Simulation summary

Compound & Case & Theory & Remark & Result \\
\hline
heavily doped SiGe (F-43m) with 1.56% substitution of Ge by Al ([Al] = 3.7×10²⁰ cm⁻³) & neutral dopants arranged periodically in an ordered alloy, fixed undoped r2SCAN cell, without spin-orbit interaction & r²SCAN & not checked against measurements & free-hole count per dopant 1 \\
the gas-phase dissociative electron attachment e⁻ + Nb(OMe)2 → Nb(OMe) + OCH3⁻ & - & PBE0-D3(BJ)//ωB97X-D3(BJ) & not checked against measurements & E_th (thermochemical, 0 K) 3.61 eV \\
Mg-substituted wurtzite Al0.75Sc0.25N, 12.5% on cation sites, with 4.17% of N sites vacant to compensate & cell relaxed to zero stress, single Al30Sc12Mg6N46 SQS, all units switched together via the layered hexagonal phase & r²SCAN & the same calculation in r2SCAN+rVV10 missed its lab check; real films switch at far lower fields & intrinsic coercive field for forward switching, from the steepest slope of the energy path 13.9 MV/cm; E_c (intrinsic, max. path slope, backward) 6.4 MV/cm \\
solid In(Me)3 & molecular crystal, space group R3 & rev-vdW-DF2 & this method missed its lab check on differences between like compounds; this functional's sublimation energies depend on the pseudopotentials & static sublimation energy without vibrational contributions 64.7 kJ mol⁻¹; enthalpy of sublimation at 298 K 56.8 kJ mol⁻¹; crystal dissociation energy into unrelaxed monomers 68.7 kJ mol⁻¹; monomer relaxation energy E(optimized) − E(crystal geometry) -4.0 kJ mol⁻¹ \\
gaseous La(SMe)3⁺ & doublet, cation of: tris(methanethiolato)lanthanum & ωB97X-D3(BJ) & - & Hirshfeld partial charge on lanthanum 0.91 e; least positive Hirshfeld charge on one methanethiolato ligand -0.07 e; most positive Hirshfeld charge on one methanethiolato ligand 0.09 e; Hirshfeld ρ_s(La) 0.01; lowest Hirshfeld spin population on one methanethiolato ligand 0.00; highest Hirshfeld spin population on one methanethiolato ligand 0.54 \\
SiOₓ glass (x = 1.5, simulated as Si44O66) & reaction Si-Si + HF → Si-F + H-Si of one molecule with one Si-Si bond, for one 2.33 Å bond taken as typical, between an attacked Si with 1 O and 3 Si nearest neighbours and a leaving Si with 3 O and 1 Si at 105°, 110° and 115° to the bond & r2SCAN on r2SCAN+rVV10 geometries & barely checked against measurements; the glass is a bond-switching model; other bonds change too; probably about 0.2 eV too low, to judge by coupled cluster on molecules & E_TS (vs. free gas + empty glass) 1.27 eV; ΔE‡ relative to the molecule's lowest minimum beside the bond 1.13 eV \\
fcc Cu(111)–fcc Cu(111) contact with a bcc Mo(110) interlayer 2 monolayers thick & bottom/middle/top, surface cell ratio 10:8:10, ε_max = 1.1%, in-plane rotation of close-packed rows between adjacent crystals 6° (lower interface), 6° (upper interface), twin-related leads & r²SCAN & this method missed its lab check; an idealized interface & work of adhesion between the molybdenum and the upper copper 3.48 J m⁻² \\
4-layer WSe2 with AbA CaC AbA BaB stacking & sites labeled bottom to top, uppercase for anions and lowercase for cations & LDA & not checked against measurements; the LDA lacks long-range dispersion & interlayer binding energy per van der Waals gap 12.78 meV/Å^2 \\
adsorbed PH3 on a bare α-Al2O3 (0001) surface & molecularly adsorbed at 0.73 per nm² & RPBE-D3//r2SCAN+rVV10 & not checked against measurements & E_ads (negative for stable adsorption) -0.86 eV \\
the reaction Al(CH3CH(CH2)CH3)(CH3)* → Al(CH3)* + CH3CH(CH2)CH3* on Al-terminated γ-TiAl(110) & - & optB88-vdW//rev-vdW-DF2 & this method puts whole depositions too far uphill & reaction energy relative to isolated adsorbed species, without coadsorbate interactions -0.08 eV \\
Al(CH3)3Cl/Rh(111) & - & RPBE//rev-vdW-DF2 & the same calculation in rev-vdW-DF2 missed its lab check; a pose with a barely broken bond is lower; some starts fell apart, so it may be short-lived & formation energy relative to Al(s), CH4(g), HCl(g) and H2(g) 1.29 eV \\
pristine Cu(111) slab & band of the C-C stretch of CH bonded to two C (mixed with the bend of CH bonded to two C; the 3rd highest in wavenumber of 3 such; one mode per cell) at the reacting site after the step aniline → NHPh* + H* (aniline dissociates at a bond to H), simulation cell of 0.9 nm² & rev-vdW-DF2 & the product may have lower forms & mean length of the bonds involved in the stretch 1.399 Å \\